We ran HSE06 hybrid DFT on Ga₂CS (P-4m2, tetragonal) (in the unit cell of Al₂CS) and found that its electron band mass is 0.26 m0. When IrCo₂PdGa₄ (R-3m, rhombohedral) is calculated with HSE06 hybrid DFT, the DOS within ~0.2 eV of E_F is 0.285 states/eV per atom, the spin polarisation in the vicinity of the Fermi level is 1.95 % and the max. atomic spin moment m_s is 1.708 Bohr magnetons. We ran MS0 on germanium disulfide (GeS₂) (I-42d, tetragonal) ((100) biaxial strain, ε_∥ = +2%, ε_⊥ = 0) (remark: doubtful) and found that its hole effective mass (harmonic mean over directions) is 1.582 m0. When Pd₂CuIn (P4/mmm, tetragonal) (under biaxial strain of -2% in the (110) plane) is calculated with r2SCAN meta-GGA, the DOS within ~0.2 eV of E_F is 0.206 states/eV per atom, the avg. Fermi velocity v_F is 6.563 10⁵ m/s, the energy difference ΔE with respect to the unstrained lattice is 9.217 meV atom⁻¹ and the average in-plane stress (tensile positive) is -4.847 GPa. We ran DFT-LDA on ordered Zr₁.₅Ti₁.₅Sn (P-6m2, hexagonal) and found that its DOS within ~0.2 eV of E_F is 1.040 states/eV per atom. We ran DFT (PBEsol) on Y₅Sc₃As₂P₆ (R-3m, rhombohedral) and found that its cell volume per atom is 21.0 Å^3/atom. When ScNb₂O₆ (P2₁/c, monoclinic) is calculated with MACE-MPA-0 (machine-learned potential) (remark: without LO-TO splitting), the top zone-centre optical mode is 629 cm-1. We ran DFT (PBEsol) on La₄IrSeS₂ (P2/m, monoclinic) and found that its ΔE_f is -1.73 eV/atom. When Sn₁₃C (I-4m2, tetragonal) (under an applied pressure of 1 GPa) is calculated with r2SCAN meta-GGA, the cell volume per atom is 31.5 Å^3/atom. When C₈H₁₈N₂Te₄ (C2/m, monoclinic) is calculated with r2SCAN+D3(BJ) (remark: doubtful), the b-axis lattice constant is 7.479 angstrom. We ran DFT (PBEsol) on SiN2 (Pa-3) (+2.4% uniaxial strain along [001], other dimensions held) and found that its electron band mass is 0.62 m0. We ran r2SCAN meta-GGA on Mg₂Sn₂STe₃ (P4mm, tetragonal) and found that its onset of the high-absorption region (α ≥ 10/μm) is 1.059 eV, its reflectivity at 589 nm is 38.36 %, its n(589 nm) is 3.560, its n(193 nm) is 1.435 and its extinction coefficient at 193 nm is 2.101.